First-principles data

Q: What does r²SCAN give for Ca6Y2O9 (P-31m)?
A: The magnetization M is 0.0 μB/atom.

Task: estimate the r2SCAN+D4 result for SbBO3 (R3c).
Answer: magnetization M 0.0 μB/atom

Task: estimate the PBE result for Cs2Mg2FeTe4 (Ibam).
Answer: magnetization M 0.0 μB/atom

Q: What does PBE0 give for Cs2LiLuF6 (Fm-3m)?
A: The magnetization M is 0.0 μB/atom.